{"formula": "amorphous In-Ga-Zn-O (In:Ga:Zn = 1:1:4)", "case": "O atom (bonded to 2 In, 1 Ga and 1 Zn; 2.98 Å from the defect) at an O vacancy holding one H (charge +1; as H on metal; the missing O was bonded to 1 In and 3 Zn; nearest metals Zn at 1.9 Å, Zn at 1.9 Å, Zn at 1.9 Å, In at 2.4 Å and Zn at 3.4 Å)", "xc": "r2SCAN meta-GGA", "remark": "not checked against measurements; a learned potential made the glass; without the cell's charged background, about 0.2 eV higher per unit of positive charge; with the core hole its sign may differ", "initial-state O 1s core-level binding energy shift relative to the O average in the defect-free film [eV]": 0.37, "initial-state contribution to the O 1s binding energy shift, referenced to the same atom with no defect present [eV]": 0.15}
{"formula": "gaseous Mo(tBu)Cl5", "case": "name: (tert-butyl)pentachloromolybdenum", "xc": "PBE0-D3(BJ)//ωB97X-D3(BJ)", "remark": "not checked against measurements; the neutral has a lower form", "vertical ionization energy [eV]": 9.06, "adiabatic ionization energy (AIE) including structural rearrangement of the cation [eV]": 6.21, "electron affinity at the fixed neutral geometry [eV]": 3.71}